First-principles data

α-quartz SiO2(10-10) with a vicinal silanol density of 7.6 nm⁻², band of the antisymmetric deformation of CH3 bonded to Si (6 modes per cell) at the reacting site after the step O-H* + SiMe3(NMe2) → O-SiMe3* + HNMe2, cell covering 1.3 square nanometres by rev-vdW-DF2 (remark: not checked against measurements; the product may have lower forms) -> infrared band strength per cell for out-of-plane polarisation 8.7 km/mol